Calculated properties

Q: What does r2SCAN+rVV10 give for monoclinic BaCoSe2 in C2/c, #15?
A: The formation energy is -1.28 eV per atom.

Q: What does HSEsol give for orthorhombic Ca2SiSe4 in Fddd, #70?
A: The formation energy is -1.46 eV per atom.

Q: What does r²SCAN give for hexagonal KTlAlF5 in P-6m2, #187?
A: The formation energy is -3.17 eV per atom.

Task: estimate the r2SCAN+rVV10 result for SnIF in Pnma.
Answer: formation energy -1.44 eV per atom

Task: estimate the PBE result for orthorhombic CuMnS2 in Pna2_1, #33.
Answer: formation energy -0.42 eV per atom

Task: estimate the r²SCAN result for monoclinic Ni4Au2Si7 in C2/m, #12.
Answer: formation energy -0.33 eV per atom

Task: estimate the r²SCAN result for Mg2TeSe in R-3m.
Answer: formation energy -1.19 eV per atom

Q: What does r²SCAN give for tetragonal LuCo4B4 in P4_2/nmc, #137?
A: The formation energy is -0.43 eV per atom.